Calculated properties

compound; case; functional; remark; distance of closest approach (at 1 eV) [Å]; distance of closest approach (at 3 eV) [Å]; distance of closest approach (at 10 eV) [Å]; distance of closest approach (at 30 eV) [Å]; distance of closest approach (at 100 eV) [Å]; distance of closest approach (at 300 eV) [Å]
an isolated pair of neutral Na and Pd atoms; lowest electronic state found, head-on collision, by centre-of-mass energy; scalar-relativistic PBE0; not checked against measurements; 1.879; 1.712; 1.464; 1.226; 0.960; 0.720